Calculated properties

Formula  Space group  Case  Method  Result
intermetallic MnFeAl$_{2}$  -  (110) film, ~8 Å thick, outermost Al replaced by Ti  PBEsol  density of states within about 0.2 eV of the Fermi energy 1.084 states/eV per atom; spin polarization around the Fermi energy -29.33 %; largest atomic spin magnetic moment 2.420 μ_B
intermetallic CaMg$_{6}$Y$_{2}$(11$\bar{2}$0) surface  P6/mmm  slab thickness = 13.5 Å  rVV10  density of states within about 0.2 eV of the Fermi energy 1.121 states/eV per atom